First-principles data

Calculations on carbon diffusing along a symmetric Σ3 (112)[11̄0] tilt boundary in FCC rhodium with r2SCAN meta-GGA (remark: this method missed its lab check) yield an activation energy for migration of interstitial C along [11̄0] of 0.47 eV and an activation energy for migration of interstitial C along [111̄] of 1.83 eV.